First-principles data

With WC, we obtain for TiNbCu2 in Pmmm a density of states within about 0.2 eV of the Fermi energy of 0.907 states/eV per atom and a ⟨vF⟩ of 3.940 10⁵ m/s.